Measurements on GaSe (phase not stated) find an electron affinity of 3.35 eV. A two-dimensional (2D) nanosheet of beta-GaSe in P6<sub>3</sub>/mmc, #194 (N = 3 layers) was studied in PBE+D4, where its electron affinity equals 4.0 eV.
CsRbCd<sub>2</sub>F<sub>6</sub> in Fm-3m, #225 was studied in PBE, where its volumetric mass density equals 4.967 g/cm3, its mean nearest-neighbor separation equals 2.454 Å, its length of lattice vector a equals 9.066 Å, its average bond length from Cs to its 12 closest atoms equals 3.205 Å and its average bond length from Rb to its 12 closest atoms equals 3.205 Å.